DFT results

HSE06 + SOC predicts that MgSe/Cd0.5625Mg0.4375S on InP(001) has a conduction-band edge of the second layer above that of the first layer of -0.704 eV, a valence-band edge of the first layer above that of the second layer of 0.0676 eV, a calculated bandgap of the first layer of 3.52 eV and a calculated bandgap of the second layer of 2.89 eV.
HSE06 + SOC gives the MgSTe (68.75% Te)/Zn₀.₃₁₂₅Mg₀.₆₈₇₅Se₀.₃₁₂₅Te₀.₆₈₇₅ heterojunction grown on MgS₀.₃₁₂₅Te₀.₆₈₇₅(110) a conduction-band edge of the second layer above that of the first layer of -0.0714 eV, a valence-band edge of the first layer above that of the second layer of -0.225 eV, a calculated bandgap of the first layer of 2.72 eV and a calculated bandgap of the second layer of 2.42 eV.
HSE06 + SOC gives the InGaAs (31.25% In)/InAlAs (18.75% In) heterojunction grown on GaAs(001) a conduction-band edge of the second layer above that of the first layer of 0.462 eV, a valence-band edge of the first layer above that of the second layer of 0.507 eV, a calculated bandgap of the first layer of 0.878 eV and a calculated bandgap of the second layer of 1.85 eV.
HSE06 + SOC gives the AlPSb (43.75% Sb)/MgSTe (37.5% Te) heterojunction grown on InP(110) (remark: this method failed a lab check: barrier for electrons) a conduction-band edge of the second layer above that of the first layer of 0.268 eV.
HSE06 + SOC predicts that the MgZnO (25% Mg)/ZnO heterojunction grown on GaN(0001) has a conduction-band edge of the second layer above that of the first layer of -0.338 eV, a calculated bandgap of the first layer of 3.02 eV and a calculated bandgap of the second layer of 2.46 eV.
HSE06 + SOC predicts that the ZnO/MgZnO (37.5% Mg) heterojunction grown on Cd₀.₁₂₅Zn₀.₈₇₅O(0001) has a conduction-band edge of the second layer above that of the first layer of 0.502 eV, a calculated bandgap of the first layer of 2.48 eV and a calculated bandgap of the second layer of 3.33 eV.
HSE06 + SOC gives GaAs0.625Sb0.375/In0.25Al0.125Ga0.625As on In0.125Al0.875As(001) a conduction-band edge of the second layer above that of the first layer of -0.210 eV, a valence-band edge of the first layer above that of the second layer of 0.493 eV, a calculated bandgap of the first layer of 0.827 eV and a calculated bandgap of the second layer of 1.11 eV.
HSE06 + SOC gives InAs/Zn0.25Cd0.5Mg0.25Se on InAs(110) (remark: this method failed a lab check: barrier for electrons) a conduction-band edge of the second layer above that of the first layer of 0.548 eV.
HSE06 + SOC gives the InGaAs (18.75% In)/In₀.₃₁₂₅Al₀.₆₂₅Ga₀.₀₆₂₅As₀.₃₇₅P₀.₆₂₅ heterojunction grown on In₀.₃₇₅Al₀.₆₂₅As(001) a conduction-band edge of the second layer above that of the first layer of 0.445 eV, a valence-band edge of the first layer above that of the second layer of 0.554 eV, a calculated bandgap of the first layer of 0.780 eV and a calculated bandgap of the second layer of 1.78 eV.
HSE06 + SOC gives In0.125Al0.875As/Al0.0625Ga0.9375As on GaAs(001) a conduction-band edge of the second layer above that of the first layer of -0.101 eV, a valence-band edge of the first layer above that of the second layer of -0.395 eV, a calculated bandgap of the first layer of 1.87 eV and a calculated bandgap of the second layer of 1.37 eV.
a dielectric-dependent hybrid + SOC predicts that BaSnO3/BaSn0.5Ge0.5O3 on PbHf0.25Sn0.75O3(001) (remark: this method failed a lab check: barrier for electrons) has a conduction-band edge of the second layer above that of the first layer of -1.10 eV.
HSE06 + SOC gives the InGaP (12.5% In)/AlGaP (93.75% Al) heterojunction grown on GaP(110) a conduction-band edge of the second layer above that of the first layer of -0.470 eV, a valence-band edge of the first layer above that of the second layer of 0.633 eV, a calculated bandgap of the first layer of 2.03 eV and a calculated bandgap of the second layer of 2.19 eV.
HSE06 + SOC gives Zn0.6875Cd0.3125S0.375Se0.4375Te0.1875/Zn0.5Cd0.5Se on Zn0.75Cd0.25Se(001) a conduction-band edge of the second layer above that of the first layer of -0.205 eV, a valence-band edge of the first layer above that of the second layer of 0.164 eV, a calculated bandgap of the first layer of 1.77 eV and a calculated bandgap of the second layer of 1.73 eV.
HSE06 + SOC gives the InP/In₀.₈₁₂₅Ga₀.₁₈₇₅As₀.₂₅P₀.₇₅ heterojunction grown on InP(001) a conduction-band edge of the second layer above that of the first layer of -0.0825 eV, a valence-band edge of the first layer above that of the second layer of -0.153 eV, a calculated bandgap of the first layer of 1.38 eV and a calculated bandgap of the second layer of 1.15 eV.
HSE06 + SOC gives the GaSb/Zn₀.₃₁₂₅Cd₀.₆₈₇₅Se₀.₉₃₇₅Te₀.₀₆₂₅ heterojunction grown on InAs(110) (remark: this method failed a lab check: barrier for electrons) a conduction-band edge of the second layer above that of the first layer of -0.640 eV.
HSE06 + SOC predicts that the AlGaN (18.75% Al)/In₀.₁₂₅Al₀.₁₂₅Ga₀.₇₅N heterojunction grown on Al₀.₁₈₇₅Ga₀.₈₁₂₅N(101̄0) has a conduction-band edge of the second layer above that of the first layer of -0.408 eV, a calculated bandgap of the first layer of 3.62 eV and a calculated bandgap of the second layer of 3.01 eV.
HSE06 + SOC predicts that the InAs/In₀.₂₅Al₀.₂₅Ga₀.₅As heterojunction grown on InP(001) has a conduction-band edge of the second layer above that of the first layer of 0.527 eV, a valence-band edge of the first layer above that of the second layer of 0.199 eV, a calculated bandgap of the first layer of 0.319 eV and a calculated bandgap of the second layer of 1.04 eV.
HSE06 + SOC gives the InAsP (62.5% P)/ZnCdSe (31.25% Zn) heterojunction grown on GaSb(110) (remark: this method failed a lab check: barrier for electrons) a conduction-band edge of the second layer above that of the first layer of 0.186 eV.
HSE06 + SOC predicts that the GaSb/In₀.₃₇₅Ga₀.₆₂₅As₀.₃₇₅Sb₀.₆₂₅ heterojunction grown on GaSb(001) has a conduction-band edge of the second layer above that of the first layer of -0.447 eV, a valence-band edge of the first layer above that of the second layer of 0.142 eV, a calculated bandgap of the first layer of 0.589 eV and a calculated bandgap of the second layer of 0.284 eV.
HSE06 + SOC gives Hg0.125Cd0.875Se/CdS0.375Se0.5625Te0.0625 on GaSb(110) a conduction-band edge of the second layer above that of the first layer of 0.176 eV, a valence-band edge of the first layer above that of the second layer of 0.0683 eV, a calculated bandgap of the first layer of 1.14 eV and a calculated bandgap of the second layer of 1.38 eV.
HSE06 + SOC gives the GaSb/InAlAs (93.75% In) heterojunction grown on InAs(001) a conduction-band edge of the second layer above that of the first layer of -0.827 eV, a valence-band edge of the first layer above that of the second layer of 0.611 eV, a calculated bandgap of the first layer of 0.610 eV and a calculated bandgap of the second layer of 0.394 eV.
HSE06 + SOC predicts that GaAs/Al0.8125Ga0.1875As0.125P0.875 on GaAs(001) has a conduction-band edge of the second layer above that of the first layer of -0.196 eV, a valence-band edge of the first layer above that of the second layer of 0.735 eV, a calculated bandgap of the first layer of 1.30 eV and a calculated bandgap of the second layer of 1.84 eV.
HSE06 + SOC predicts that InAs/InP0.75Sb0.25 on InAs(001) has a conduction-band edge of the second layer above that of the first layer of 0.394 eV, a valence-band edge of the first layer above that of the second layer of -0.0436 eV, a calculated bandgap of the first layer of 0.300 eV and a calculated bandgap of the second layer of 0.650 eV.
HSE06 + SOC predicts that the Mg₀.₁₂₅Cd₀.₁₂₅Zn₀.₇₅O/Mg₀.₂₅Cd₀.₁₂₅Zn₀.₆₂₅O heterojunction grown on ZnO(101̄0) has a conduction-band edge of the second layer above that of the first layer of 0.125 eV, a calculated bandgap of the first layer of 2.42 eV and a calculated bandgap of the second layer of 2.72 eV.